Calculated properties

We ran HSE06 on r2SCAN geometries on a Ga atom (bonded to 4 O; 3.27 Å from the defect) at an O vacancy (charge +2; the missing O was bonded to 1 In, 1 Ga and 1 Zn; nearest metals Zn at 1.7 Å, In at 2.3 Å, Ga at 2.3 Å, Ga at 3.3 Å and Zn at 3.5 Å) in amorphous InGaZnO4 with a low mass density of 4.75 g cm⁻³ (remark: such values missed their lab check; a learned potential made the glass) and found that its ⁷¹Ga quadrupole coupling constant (C_Q) is 22.2 MHz.